Calculations on a nanosheet of W<sub>2</sub>Se<sub>3</sub>S (biaxial strain ε<sub>∥</sub> = +0.5%) with DFT (PBEsol) (remark: doubtful) yield an electron affinity of 3.79 eV.